DFT results

chalcopyrite MgGeAs2
functional: r²SCANh
theoretical VBM–CBM gap: 1.7 eV

Sr2Mg2Mn2Ge3 (I4mm, No. 107)
functional: r2SCAN
theoretical VBM–CBM gap: 0.2 eV

Na2AgFeF6 (Fm-3m, No. 225)
functional: r²SCAN+U
theoretical VBM–CBM gap: 1.8 eV

TlCoTi2O6 (P-31m, No. 162)
functional: r2SCAN
theoretical VBM–CBM gap: 2.0 eV